A surface Cu atom (bonded to 9 Cu, and to S of the adsorbate; 0.1 Å above the adsorbate-free surface's top heavy atom; one of 3 alike) beside intact adsorbed SH on bare Cu(111) slab (adsorbed at a surface density of 1.14 × 10¹⁴ per cm²) was studied in r2SCAN on r2SCAN+rVV10 geometries, where its initial-state Bader charge of Cu (no core hole) equals 0.11 e, its Q$_{Bader}$ of Cu (final state, incl. core-hole charge) equals 0.61 e and its spread of initial-state Cu 2p3/2 binding-energy shifts over like sites (maximum minus minimum) equals 0.26 eV.